low-density amorphous structure of InGaZnO4 at 5.24 grams per cubic centimetre, Zn atom (neighbours O at 1.86, 1.91, 2.02 and 2.24 Å; nearest metal Zn at 2.73 Å; 2.26 Å from the defect) at an O vacancy (charge +1; the missing O was bonded to 2 In and 2 Zn; nearest metals In at 1.8 Å, In at 2.1 Å, Zn at 2.2 Å, Zn at 2.3 Å and Ga at 3.4 Å) | r²SCAN (remark: a learned potential made the glass; this form is never the stable one in HSE06) | local s spin magnetization inside the PAW sphere: -0.002 electrons | atomic p spin population (PAW sphere): 0.001 electrons | d component of the site-projected spin magnetisation (PAW sphere): 0.011 electrons
P21/c ZrO2, coherent with the (111) plane of the polar phase at +1% biaxial strain, in its own most stable orientation | HSE06 on r2SCAN+rVV10 geometries (remark: not checked against measurements) | HOMO energy relative to the polar Pca2_1 film, anion-aligned: -0.23 eV | CBO with respect to the polar Pca21 film, aligned at the anions: -0.18 eV
amorphous HfO2 surface at a coverage of 6.7 OH per nm², surface O atom (bonded to 2 H and Hf; donating an H bond to Cl, donating an H bond to O; 1.2 Å below the adsorbate-free surface's top heavy atom) beside intact adsorbed BCl3, adsorption density 0.84 nm⁻² | PBEsol ΔSCF on r2SCAN+rVV10 geometries (remark: its lab check passed, but had no case like this; one small patch, and a learned potential made the glass; a bond of the surface opens) | O 1s core-electron binding energy (CEBE) from the adsorbate-free substrate's vacuum level on a scale anchored to one measured line: 537.49 eV | ΔBE(O 1s) vs. the substrate peak: 2.97 eV
isolated slab with 2 metal-atom layers built from bulk P42/nmc Hf0.5Zr0.5O2 in the (110) orientation, indexed on a 3.6 × 3.6 × 5.2 Å cell, Hf and Zr in alternate planes, in-plane lattice relaxed, with areas as cut, bare, held to its symmetry | LDA on r2SCAN+rVV10 geometries (remark: not checked against measurements) | energy of the parent bulk crystal relative to the bulk monoclinic (P21/c) phase: 84.7 meV per cation
non-crystalline Al2O3 carrying 7.2 fluorine atoms per nm² of surface, F atom (bonded to Xe, and to Al of the surface) of intact adsorbed XeF2, adsorption density 0.90 nm⁻² | PBEsol ΔSCF on r2SCAN+rVV10 geometries (remark: its lab check passed, but had no case like this; one small patch, and a learned potential made the glass; the surface is metastable, as it has a lower form; at best metastable, as a reacted form is lower; less sure, as electrons probably drifted into a level that the hole pulls down) | F 1s core-electron binding energy (CEBE) from the adsorbate-free substrate's vacuum level on a scale anchored to one measured line: 692.68 eV
gas-phase reaction InEt3 → InHEt2 + C2H4 | PBE0-D3(BJ) | size of the imaginary frequency along the reaction coordinate at the transition state: 845 cm⁻¹ | d(C-H) of the breaking bond in the transition state: 1.692 Å | d(In-C) of the breaking bond in the transition state: 2.403 Å | In-H distance of the forming bond at the TS: 1.880 Å
SiH2F2 adsorbed on Mo(321) | optB88-vdW//rev-vdW-DF2 (remark: the same calculation in rev-vdW-DF2 missed its lab check on binding energies; some starts fell apart, so it may be short-lived) | Gibbs adsorption energy within the harmonic approximation at 200 °C and 10 Pa: -0.75 eV | Gibbs adsorption energy within the harmonic approximation at 300 °C and 10 Pa: -0.50 eV | Gibbs adsorption energy within the harmonic approximation at 400 °C and 10 Pa: -0.26 eV
the gas-phase dissociative electron attachment e⁻ + SiMeCl3 → SiCl3⁻ + CH3 | PBE0-D3(BJ)//ωB97X-D3(BJ) (remark: not checked against measurements) | thermochemical threshold E_th(0 K): 1.07 eV
TiSi2 in No. 70, substitutional tungsten impurity at the titanium site, chemical-potential range limited by precipitation of the pure elements or by vacancies forming spontaneously, without other compounds as competing phases | r²SCAN (remark: not checked against measurements) | heat of solution of bulk tungsten at the Ti-rich limit: 0.54 eV | heat of solution of bulk tungsten at the Si-rich limit: -1.04 eV
amorphous In-Ga-Zn oxide (In:Ga:Zn = 1:2:1), Zn atom (bonded to 4 O; 3.72 Å from the defect) at interstitial H (charge +1; as a hydroxyl; nearest metals In at 2.5 Å, Ga at 2.5 Å, In at 2.6 Å, Ga at 3.0 Å and Ga at 3.0 Å) | r²SCAN (remark: not checked against measurements; a learned potential made the glass; includes a lasting rearrangement of the glass; without the cell's charged background, about 0.2 eV higher per unit of positive charge; with the core hole its sign may differ) | initial-state zinc 1s core-electron binding energy minus its mean value in the film without defects: -0.22 eV | initial-state Zn 1s core-level binding energy shift relative to the same atom in the defect-free structure: 0.09 eV
gas-phase dissociation GeMe3(StBu)⁻ → GeMe2(StBu)⁻ + CH3 | ωB97M-V//ωB97X-D3(BJ) (remark: not checked against measurements; the ion is at best metastable) | dissociation energy at 0 K: 0.86 eV
Si(NH2)3-N(SiH3)2 + H3O⁺ acid hydrolysis reaction in water (Si–N cleavage, silicon nitride cluster model), 3 additional explicit H₂O, etchant at 1 mol L⁻¹, associative reaction path | LC-ωPBE-D3(BJ)/SMD//B3LYP-D4 (remark: this method missed its lab check) | relative free energy ΔG of the adduct INT3 at 25 °C with the separated reactants as reference: -101.3 kJ/mol | free energy ΔG of the fourth reaction intermediate referenced to infinitely separated reactants (adduct, 25 °C): -32.8 kJ/mol | free energy of the fifth transition state (hydrogen transfer) with respect to the isolated reactants at 25 °C: -26.7 kJ/mol | free-energy difference at 25 °C (fifth intermediate, an adduct, minus separated reactants): -36.9 kJ/mol | free-energy change at 25 °C on going from the separated reactants to the sixth transition state (cleavage of the Si-N bond): -27.8 kJ/mol | product-complex free energy at 25 °C, referenced to the free reactants: -104.4 kJ/mol
Cu2O in No. 224, substitutional palladium impurity at the copper site | r2SCAN with HSE06 band edges | maximum stable charge state: 1 e | lowest thermodynamically stable charge state: -1 e
quartz (SiO2) in No. 154, substitutional carbon impurity at the oxygen site adjacent to a substitutional aluminum impurity at the silicon site, charge +3, C1 symmetry, local vibrational mode: the only one, mainly a stretch of O-C | PBEsol at r2SCAN's lattice (remark: its lab check passed, but had no case like this; the structure may be metastable in r2SCAN) | harmonic vibrational frequency: 2295 cm⁻¹
CoSi2 in No. 225, CaF2-type, uniaxial tensile stress along [100] superimposed on a fixed hydrostatic pressure of 8 GPa, other stresses relaxed, stress and strain measured from the pressurized state | PBEsol (remark: past the first instability in r2SCAN) | true tensile stress at 30% strain: 35.4 GPa | true tensile stress at 32.5% strain: 38.0 GPa | true tensile stress at 35% strain: 40.4 GPa | true tensile stress at 37.5% strain: 42.3 GPa | true tensile stress at 40% strain: 43.9 GPa | true tensile stress at 42.5% strain: 45.3 GPa
3C-SiC in No. 216, interstitial nitrogen atom, growth conditions chosen to minimise the dopant's formation energy, N chemical potential -1.79 eV referenced to the element | r2SCAN with HSE06 band edges (remark: a lower state may be missing; not checked against measurements) | formation energy at the VBM for charge state +2: 4.31 eV | formation energy at the VBM for charge state +1: 4.85 eV | formation energy at the VBM for charge state 0: 6.10 eV | formation energy at the VBM for charge state -1: 8.46 eV | defect formation energy at mid-gap: 5.96 eV
Al in Fm-3m, (132) surface, unreconstructed, vicinal to (111) | r2SCAN+rVV10 on rescaled PBEsol geometries (remark: not checked against measurements) | surface energy σ: 1.29 J m-2 [experimental value: Al (fcc, Fm-3m): mean surface energy 1.1 J/m²]
first transition state in the aqueous cleavage of the Si-H bond of Si(OSiH3)(SiH3)(OH)-H (a cluster model of silicon with oxygen) by HF, 3 further explicit waters, etchant at 1 mol/L, associative path; at this point: Si-F forms and 3 H transfers | ωB97M-V/SMD//B3LYP-D4 | Si–H(leaving group) Wiberg bond index: 0.86 | IAO-derived charge of the silicon center: 1.26 e | intrinsic atomic orbital (IAO) charge of the departing hydrogen: -0.21 e | Si-F Wiberg bond order (forming bond): 0.32
dissociative (e,2e) reaction of gas-phase MoClBr leading to neutral MoCl and the Br⁺ ion | B2GP-PLYP-D3(BJ)//ωB97X-D3(BJ) (remark: not checked against measurements) | thermochemical threshold E_th(0 K): 15.06 eV
Ru(0001) at a terrace loading of 6.0 Cl/nm², etch step *RuO + *Cl → RuOCl(g) (the Ru is an adatom, and takes Cl from the terrace), cell area 1.01 nm² | r2SCAN+rVV10 (remark: not checked against measurements; a structure isn't fully relaxed; other bonds change too; the open-shell product is less sure) | reaction energy including product desorption: 4.22 eV | energy cost of releasing the gaseous product from its lowest adsorbed form found: 5.16 eV
rutile IrO2, (101) single crystal, in-plane transport perpendicular to [010], fully diffuse surface scattering (p = 0) | r2SCAN + a Boltzmann size-effect model (remark: not checked against measurements; its bulk resistivity comes from a calculation that missed its lab check) | resistivity of a 5 nm wide square wire at 295 K: 36.6 uOhm cm | resistivity of a 10 nm wide square wire at 295 K: 22.5 uOhm cm | resistivity of a 20 nm wide square wire at 295 K: 15.4 uOhm cm
(10-14) MnCl2 surface, reaction Mn(NH3)2* + 2 Cl* → Mn vacancy + MnCl2(NH3)2(g) at a top Mn atom (originally bonded to 5 Cl), cell area 1.58 nm² | rev-vdW-DF2//r2SCAN+rVV10 (remark: not checked against measurements) | ΔE_des of the etch product: 2.18 eV
NbRh3 in No. 221, J ∥ [10-1] on (111), single crystal, Fuchs-Sondheimer-type diffuse surfaces with p = 0 | r2SCAN + a Boltzmann size-effect model (remark: not checked against measurements; its bulk resistivity comes from a calculation that missed its lab check) | resistivity of a 5 nm wide square wire at 295 K: 27.9 uOhm cm | resistivity of a 10 nm wide square wire at 295 K: 18.3 uOhm cm | resistivity of a 20 nm wide square wire at 295 K: 13.4 uOhm cm
HfSiO4 in No. 141, interstitial indium diffusion, path: the lowest for long-range travel along one line, charge +3 | HSE06 (remark: not checked against measurements) | activation energy for migration: 0.31 eV
the gas-phase dissociative ionization e⁻ + Re(O)H → ReO⁺ + H + 2 e⁻ | B2GP-PLYP-D3(BJ)//ωB97X-D3(BJ) (remark: not checked against measurements; a ground state's spin is unsure) | thermochemical threshold E_th(0 K): 12.02 eV
bare NiSi(010), in the setting Pnma, whose b is the shortest axis, I atom (bonded to 2 Ni of the surface) of reacted SiH2I2 (split into SiH2 (on Ni and Si), I (on Ni) and I (on Si)), coverage 0.89 per nm² | r2SCAN ΔSCF on r2SCAN+rVV10 geometries (remark: not checked against measurements; the thin slab distorts; the surface is metastable, as it has a lower form; other products may be lower) | I 3d5/2 binding energy shift relative to I bonded to Si in gas-phase SiH2I2 (work function of the adsorbate-free surface added): -2.67 eV | initial-state I 3d5/2 chemical shift referenced to Si-bonded I in the free SiH2I2 molecule, after adding the surface's pre-adsorption work function: 0.40 eV | final-state component ΔE_final of the I 3d5/2 shift from I bonded to Si in SiH2I2 gas, after addition of the work function of the surface without adsorbate: -3.07 eV
MoP in No. 187, freestanding (0001) thin film (t = 0.48 nm), 3 atomic planes thick, phosphorus outermost on each side | r²SCAN (remark: this method missed its lab check on elements' work functions) | workfunction ϕ: 5.64 eV
α-Ge, beryllium substitutional | r²SCAN | QTAIM charge of the Be atom with the defect in the -2 charge state: 1.49 e
gas-phase reaction AlCl3(NH2Me) → AlCl3 + MeNH2 | CCSD(T)//PBE0-D3(BJ) | enthalpy of bond dissociation at 298 K: 173.0 kJ/mol
two-atom system of uncharged He and V in free space, lowest electronic state found, classical scattering, repulsive part of the potential, vs. center-of-mass energy | scalar-relativistic ωB97M-V (remark: not checked against measurements) | diffusion cross-section Q⁽¹⁾ at E = 100 eV: 1.23 Å² | diffusion cross-section Q⁽¹⁾ at E = 300 eV: 0.571 Å² | diffusion cross-section Q⁽¹⁾ at E = 1000 eV: 0.217 Å² | diffusion cross-section Q⁽¹⁾ at E = 3000 eV: 0.0698 Å²
amorphous 1:1:2 indium-gallium-zinc oxide, Zn atom (neighbours O at 1.98, 1.99 and 2.01 Å; H at 1.67 Å; nearest metal Zn at 2.73 Å; 1.67 Å from the defect) at an O vacancy holding one H (charge +1; as H on metal; the missing O was bonded to 1 In, 1 Ga and 2 Zn; nearest metals Zn at 1.9 Å, Zn at 1.9 Å, In at 2.3 Å, Ga at 2.9 Å and Ga at 3.6 Å) | LAK ΔSCF on r2SCAN geometries (remark: not checked against measurements; a learned potential made the glass; without the cell's charged background, about 0.2 eV higher per unit of positive charge) | E_B(Zn 2p) − ⟨E_B(Zn 2p, defect-free film)⟩: 0.42 eV
Si(100)-(2×1) surface made up of H–Si–Si–OH dimers with all OH groups on one side of the row, band of the antisymmetric C-H stretch of CH2 bonded to C and N (the lower in wavenumber of 2 such; one mode per cell) at the reacting site after the step O-H* + Hf(NEtMe)4 → O-Hf(NEtMe)3* + HNEtMe, simulation cell of 1.2 nm² | rev-vdW-DF2 (remark: not checked against measurements; the product may have lower forms) | infrared intensity I_⊥ (per cell, field perpendicular to the surface plane): 8.6 km/mol